According to r2SCAN+rVV10, a free-standing (201) film of 7 cation layers cut from antipolar orthorhombic (Pbca) Hf0.5Zr0.5O2 (indexed on a 10.0 × 5.2 × 5.1 Å cell, Hf and Zr in alternate planes, bare) (remark: not checked against measurements; the k-mesh can miss a band edge) has an electron affinity (from the bulk band edge, face with the higher vacuum level) of 1.97 eV and an electron affinity (from the bulk band edge, face with the lower vacuum level) of 1.93 eV.